Simulation summary

crystal  symmetry  system  method  result
AgCuBr6  R-3, #148  -  DFT (r2SCAN)  mass per unit volume 5.011 g cm⁻³; mean NN distance 2.510 Å; a 6.653 Å; cell parameter along the c axis 16.88 Å; average distance from the Br site to its 2 nearest neighbors 2.567 Å
ZrTa2Zn3  P4/mmm  -  DFT-PBEsol  mass per unit volume 11.06 g cm⁻³; mean NN distance 2.741 Å; a 3.356 Å; cell parameter along the c axis 8.651 Å; average distance from the Ta site to its 14 nearest neighbors 2.929 Å
CdNi3O4  Pm-3n  -  DFT (r2SCAN)  mass per unit volume 7.356 g cm⁻³; mean NN distance 1.970 Å; a 5.419 Å; average distance from the Cd site to its 8 nearest neighbors 2.346 Å
KBaI2Br  Pmmm, #47  optimized at 1.5 GPa from an initial P21/m cell  DFT (r2SCAN)  mass per unit volume 4.273 g cm⁻³; mean NN distance 3.472 Å; minimum distance from Ba to any other atom 3.227 Å